compound  symmetry  method  volume [Å³/atom]
orthorhombic TaNbP$_{2}$  Imm2, orthorhombic  PET-OMat-S (machine-learned potential)  16